Calculated properties

crystal	space group	system	functional	remark	result
wurtzite-structure AlN containing 8.33 at.% beryllium and 8.33 at.% hafnium relative to total cations	-	stress-free, one quasi-random Al40Be4Hf4N48 cell, single domain	r²SCAN	not checked against measurements	C11 368 GPa; C12 138 GPa; C13 116 GPa; C33 310 GPa; C44 113 GPa
an adlayer of CN on Co/Si-terminated CoSi(100)	-	1.17 nm² cell	rev-vdW-DF2	the surface itself rearranges	work function at a coverage of 8.5 per nm² 7.07 eV; Δq_Bader per adsorbate (mean, negative for electron gain) at 8.5 nm⁻² -0.88 e
Al3Sc	Pm-3m	Cu migration by the vacancy mechanism, on Al's site, paired with a vacancy of Al	r²SCAN	this method missed its lab check	Ea for diffusion at constant cv 1.22 eV
InP	F-43m	anti-phase boundary on the (110) plane, after sliding sideways from the ideal structure, under 3% compressive strain along the plane's normal, counting the work against that constant stress	LDA on r²SCAN geometries	not checked against measurements	planar fault energy 380 mJ/m²
cleavage of the Si–O bond by aqueous NH2O⁻ in the Si(OSiH3)2(OH)-OSiH3 cluster model of SiO2	-	3 further explicit waters, etchant at 1 mol/L, associative path	ωB97M-V/SMD//B3LYP-D4	this method missed its lab check; B3LYP-D4 and ωB97M-V disagree, so the saddle may be misplaced; a lower path may exist	electronic part (gas phase) of the Gibbs activation barrier at 25 °C 57.7 kJ/mol; contribution of implicit solvation to the free energy of activation at 25 °C -16.8 kJ/mol; ZPE correction to the activation free energy at 25 °C 7.5 kJ/mol; thermal enthalpy contribution to ΔG‡ at 25 °C -7.9 kJ/mol; contribution of the entropy of activation to ΔG‡ at 25 °C (−TΔS‡) 22.2 kJ/mol
gas-phase reaction MoO2F2 + N2H4 → MoO2(NH2NH)F + HF	-	-	ωB97X-D3(BJ)	-	entropy change of the reaction at 298 K and 1 bar -17.5 J/(mol K); ΔZPE of reaction -7.9 kJ/mol
Rh2Si	Pnma	(100) surface, outer planes as cut: Rh/Rh/Rh/Rh at depths of 0.0/0.7/1.0/1.7 Å, axes: 5.5 × 3.9 × 7.4 Å	RPBE//rev-vdW-DF2	not checked against measurements	E_vac − EF 4.15 eV
PdAsS	P213	r2SCAN structure	r²SCAN+SOC	-	average Fermi velocity 3.67 ×10⁵ m/s
monoclinic HfO2	P21/c	nickel-for-hafnium substitution (Ni(Hf)), in the growth that favours it most, with chemical potentials relative to the elements of -1.31 eV for Ni and -9.21 eV for Hf	r²SCAN with HSE06 band edges	not checked against measurements	E_form (EF at midgap) 0.50 eV
reaction Ru(Me-amd)* + O* → Ru* + CH3NC(CH3)(O)NCH3* on Ru(10-11)	-	Me-amd: N,N'-dimethylacetamidinate	optB88-vdW//rev-vdW-DF2	this method puts whole depositions too far uphill	ΔE_rxn (species adsorbed separately) 0.83 eV
densified non-crystalline SiO2	-	one CO2 molecule, at one cell's bottleneck, in a ring of 9 Si and 9 O atoms, centred 1.95 Å from the nearest atom of the undisturbed glass, closest contact C to O 2.35 Å	transition-state theory on r²SCAN+rVV10	not checked against measurements; the glass is a bond-switching model; uncertain by an order of magnitude or more; a real film may be far more permeable	common logarithm of that cell's permeation coefficient in mol/(m s Pa) for a dilute gas at 25 °C -38.7; common logarithm of that cell's permeation coefficient in mol/(m s Pa) for a dilute gas at 200 °C -30.4; common logarithm of that cell's permeation coefficient in mol/(m s Pa) for a dilute gas at 400 °C -26.2; common logarithm of that cell's permeation coefficient in mol/(m s Pa) for a dilute gas at 900 °C -21.7
neutral aqueous hydrolysis of GaF2(H2O)–OGa(OH)2(H2O) (a cluster mimicking Ga2O3) at the Ga–O bond	-	3 further explicit waters, in pure water, hydrolysis	ωB97M-V/SMD//B3LYP-D4	this method missed its lab check; includes the metal's uptake of water; the metal may hold too few waters; forms with a further bridge, which can be much lower, were left out	ΔG(separated reactants → reactant complex) at 25 °C -29.6 kJ/mol; G(TS) − ΣG(isolated reactants) for Ga–O bond cleavage at 25 °C 11.9 kJ/mol; product-complex free energy at 25 °C, referenced to the free reactants -7.6 kJ/mol
SiHCl adsorbed on Co(0001)	-	-	RPBE//rev-vdW-DF2	the same calculation in rev-vdW-DF2 missed its lab check; some starts fell apart, so it may be short-lived	E_form (ref. SiH4(g), HCl(g), H2(g)) -1.13 eV
the reaction HCOOH* → HCOO* + H* on Rh(211)	-	-	RPBE//rev-vdW-DF2	-	activation energy (Ea) relative to the adsorbed reactant state 0.57 eV; apparent activation barrier, referenced to the gas-phase reactant 0.19 eV
reaction between H2SO4 and Si(OH)2(OSiH3)2 in aqueous solution giving Si(OH)2(OSiH3)(OS(O)2(OH)) and SiH3(OH)	-	undissociated molecules at 1 mol/L in pure water, no explicit solvent	PBE0-D3(BJ)/SMD//B3LYP-D4	checked against only a few measurements	ΔG_rxn at 25 °C 22.1 kJ/mol
an isolated pair of neutral Ti and Xe atoms	-	lowest electronic state found, classical scattering by the repulsive part of the potential, Xe striking Ti at rest, by laboratory energy	scalar-relativistic r²SCAN	not checked against measurements	−(1/N)(dE/dx)_n at E = 374 eV 729 eV Å²; −(1/N)(dE/dx)_n at E = 1123 eV 1310 eV Å²; −(1/N)(dE/dx)_n at E = 3743 eV 2190 eV Å²; −(1/N)(dE/dx)_n at E = 11229 eV 3350 eV Å²